Simulation summary

When Ca₂ZnMoO₆ in P2₁/c, #14 is calculated with DFT (r2SCAN), the E above hull is 33 meV/atom, the cohesive energy is 5.42 eV/atom and the density is 4.84 g/cm^3.

We ran DFT (r2SCAN) on Tl₂CrHf₂S₆ in C2/m, #12 and found that its volume per atom is 24.4 Å³/atom.

We ran r²SCAN+rVV10 on Ca₃SbP in C2/m, #12 and found that its Sb 5s orbital occupancy per atom is 1.8, its band center ε_5s − E_VBM of occupied Sb states is -8.61 eV, its Sb 5p orbital occupancy per atom is 4.9, its band center ε_5p − E_VBM of occupied Sb states is -1.71 eV, its P 3p orbital occupancy per atom is 4.9 and its band center ε_3p − E_VBM of occupied P states is -1.81 eV.

When Li₂BiNpTe₄ in P2/m, #10 is calculated with r²SCAN+rVV10, the average partial charge on lithium by Bader partitioning is 0.90 e, the average partial charge on bismuth by Bader partitioning is 0.87 e, the average partial charge on neptunium by Bader partitioning is 1.66 e and the average partial charge on tellurium by Bader partitioning is -1.08 e.

When KAgBiCl6 in C2 is calculated with hybrid DFT (HSE06), the calculated energy band gap is 1.49 eV.

We ran DFT (r2SCAN) on Ag2Au6Zn3 in C2/m and found that its imaginary dielectric function ε_2 (interband only) at 0.5 eV is 69, its imaginary dielectric function ε_2 (interband only) at 0.75 eV is 49, its imaginary dielectric function ε_2 (interband only) at 1 eV is 39, its imaginary dielectric function ε_2 (interband only) at 1.25 eV is 24, its imaginary dielectric function ε_2 (interband only) at 1.5 eV is 13 and its imaginary dielectric function ε_2 (interband only) at 2 eV is 5.4.

We ran DFT (r2SCAN) on ScZrC in C2/m and found that its imaginary dielectric function ε_2 (interband only) at 3 eV is 6.9 and its imaginary dielectric function ε_2 (interband only) at 5 eV is 8.2.

When C5H5NO3S in P21/c is calculated with r²SCAN+rVV10, the N 2p orbital occupancy per atom is 3.5, the band center ε_2p − E_VBM of occupied N states is -6.61 eV, the S 3p orbital occupancy per atom is 1.6 and the band center ε_3p − E_VBM of occupied S states is -6.39 eV.

When Ca₃Ag₇Zn₄ in C2/m, #12 is calculated with DFT (r2SCAN), the volume-specific absorption cross-section σ_abs/V of a small sphere in H₂O (400–700 nm) is 22 μm²/μm³ and the volume-specific absorption cross-section σ_abs/V of a small sphere in H₂O (700–1350 nm) is 2.8 μm²/μm³.

We ran DFT (r2SCAN) on Zr₈RhPd₃ in P4/mmm, #123 and found that its CIELAB lightness L* is 82, its redness (a*) is 0.00, its CIE b* is 2 and its CIE 1976 a,b chroma is 2.

We ran DFT (r2SCAN) on Co₈Ir in I4/mmm, #139 and found that its electronic density of states at the Fermi level N(E_F) is 0.71 per eV per atom.

When YIr₂PdB in P4/mmm, #123 is calculated with DFT (r2SCAN), the yttrium electric field gradient (V_zz) is -4.09 ×10²¹ V/m², the (V_xx − V_yy)/V_zz at the Y site is 0.00, the palladium electric field gradient (V_zz) is -4.01 ×10²¹ V/m², the (V_xx − V_yy)/V_zz at the Pd site is 0.00, the magnitude of e²qQ/h at the Pd site is 64.0 MHz and the position of the highest-frequency peak in the palladium NQR spectrum is 19.2 MHz.